DFT results

1. FeTeO3F [P2_1/c, No. 14], neutral vacancy on the O sublattice (site 1 of 3), 48-atom cell, from the pure elements: r²SCAN (remark: not the ground state) formation energy 3.3 eV